{"compound": "F diffusion along the coherent interface of Ir(111) with Ru(0001)", "system": "1:1 surface cells in registry, relative rotation 0°, ruthenium strained by 0.5% and 0.5%", "method": "GGA-PBEsol", "remark": "the same calculation in r2SCAN missed its lab check; an idealized interface", "segregation energy from the energetically most favorable site in bulk iridium (negative if exothermic) [eV]": -0.30}